the electron-attachment-induced cleavage of vapor-phase CoCl(NH2) into neutral Co(NH2) and the atomic chlorine anion was studied in r2SCAN-D4//ωB97X-D3(BJ) (remark: not checked against measurements; an electronic state is unsure), where its thermochemical onset at 0 K equals 1.01 eV.
the dissociative (e,2e) reaction of gas-phase CHF2O leading to neutral COF2 and the H⁺ ion (parent molecule: difluoromethoxy radical) was studied in PBE0-D3(BJ)//ωB97X-D3(BJ) (remark: not checked against measurements), where its thermochemical onset at 0 K equals 13.89 eV.
the gas-phase ion-pair formation e⁻ + CuCl(OH2) → Cu(OH2)⁺ + Cl⁻ + e⁻ was studied in PBE0-D3(BJ)//ωB97X-D3(BJ) (remark: not checked against measurements), where its thermochemical onset at 0 K equals 7.44 eV.
Within B2GP-PLYP-D3(BJ)//ωB97X-D3(BJ), the gas-phase dissociative electron attachment e⁻ + SeMe(NCO) → SeMe + NCO⁻ (remark: not checked against measurements) is found to have a thermochemical onset at 0 K of -0.92 eV.
the gas-phase electron-impact dissociative ionization e + Co(CO)2(NO)(N2) → Co(CO)2(NO)⁺ + N2 + 2e was studied in r2SCAN-D4//ωB97X-D3(BJ) (remark: not checked against measurements), where its thermochemical onset at 0 K equals 8.93 eV.
the gas-phase dissociative ionization e⁻ + C6H5I → C6H4I⁺ (SMILES Ic1[c]cccc1) + H + 2 e⁻ (parent molecule: iodobenzene) was studied in ωB97M-V//ωB97X-D3(BJ), where its thermochemical onset at 0 K equals 13.03 eV.
Within ωB97M-V//ωB97X-D3(BJ), the gas-phase dissociative ionization e⁻ + Ni(dmap)2 → Ni(dmap) + dmap⁺ (rearranged) + 2 e⁻ (dmap: 1-dimethylamino-2-propoxo) (remark: not checked against measurements) is found to have a thermochemical onset at 0 K of 9.28 eV.
Within ωB97M-V//ωB97X-D3(BJ), the gas-phase dissociative electron attachment e⁻ + Al(dmae) → Al⁻ + dmae (dmae: 2-dimethylaminoethoxo) (remark: not checked against measurements) is found to have a thermochemical onset at 0 K of 5.00 eV.
the gas-phase dissociative electron attachment e⁻ + TeO(OH) → TeO⁻ + OH was studied in PBE0-D3(BJ)//ωB97X-D3(BJ) (remark: not checked against measurements), where its thermochemical onset at 0 K equals 0.98 eV.
the gas-phase DEA pathway of RuBr2(CO) with RuBr2⁻ as the ionic fragment and CO as the neutral fragment was studied in B2GP-PLYP-D3(BJ)//ωB97X-D3(BJ) (remark: not checked against measurements), where its thermochemical onset at 0 K equals -1.29 eV.
electron-impact ion-pair formation from gas-phase GeH(OH)3 yielding GeH(OH)2⁺ and OH⁻ was studied in B2GP-PLYP-D3(BJ)//ωB97X-D3(BJ) (remark: not checked against measurements), where its thermochemical onset at 0 K equals 10.19 eV.
Within r2SCAN-D4//ωB97X-D3(BJ), the gas-phase dissociative ionization e⁻ + InH2(OMe) → InH2 + OCH3⁺ (rearranged) + 2 e⁻ (remark: not checked against measurements) is found to have a thermochemical onset at 0 K of 10.55 eV.
the process SiH2(NiPr2)(g) + e⁻ → SiH2(g) + NiPr2⁺(g, rearranged) + 2e⁻ was studied in CCSD(T)//ωB97X-D3(BJ) (remark: not checked against measurements), where its thermochemical onset at 0 K equals 8.03 eV.
the gas-phase dissociative ionization e⁻ + HiPr-fmd → iPr-fmd⁺ (rearranged) + H + 2 e⁻ (parent molecule: N,N'-diisopropylformamidine) was studied in PBE0-D3(BJ)//ωB97X-D3(BJ), where its thermochemical onset at 0 K equals 9.64 eV.
Within CCSD(T)//ωB97X-D3(BJ), the electron-attachment-induced cleavage of vapor-phase BHF2 into neutral BHF and the atomic fluorine anion (remark: not checked against measurements) is found to have a thermochemical onset at 0 K of 4.07 eV.
the gas-phase dissociative ionization e⁻ + iBu → iPr⁺ + CH2 + 2 e⁻ (parent molecule: isobutyl radical) was studied in PBE0-D3(BJ)//ωB97X-D3(BJ) (remark: not checked against measurements), where its thermochemical onset at 0 K equals 11.39 eV.